Simulation summary

Within r²SCAN, Sr3Al11 in No. 71 is found to have a density of states within about 0.4 eV of the Fermi energy of 0.367 states/eV per atom. Within GGA-PBEsol, SrFeO6I in P312 (remark: not the ground state) is found to have a G_VRH of 41.55 GPa, a modulus of elasticity (Hill average) of 108.7 GPa, a C11 of 194.9 GPa, a C12 of 100.3 GPa, a C13 of 52.49 GPa and a C33 of 107.0 GPa. Within r²SCAN+rVV10, Cd_{In} (site 2 of 4) in Ni6CuIn5 in No. 187 (1 out of 15) is found to have a density of states within about 0.4 eV of the Fermi energy of 0.549 states/eV per atom. Within DFT-LDA, P_{Bi} (site 2 of 2) in La6As2SbBi3 in No. 2 (1 out of 9) (remark: doubtful: it includes the strain energy of another functional's geometry) is found to have an energy of substitution of -0.50 eV.